Calculations on the (10-10) thallium cobalt trichloride surface (space group P6<sub>3</sub>/mmc) (film thickness 17.6 Å) with HSE06 yield a maximum local spin moment of 2.698 Bohr magnetons.
Calculations on a neutral interstitial nitrogen atom (N<sub>i</sub>) in scandium nickel boride (Sc<sub>3</sub>Ni<sub>7</sub>B<sub>2</sub>) (space group C2/m) (vs. pure elements, 36 atoms/cell) with LDA (remark: doubtful: it includes the strain energy of another functional's geometry) yield an E<sub>form</sub> of -1.26 eV.